Computed values

When CsBrF6 (R-3) (-2.25% uniaxial strain along [0001], other dimensions held) is calculated with GW (G0W0@PBEsol), the calculated band gap is 7.05 eV.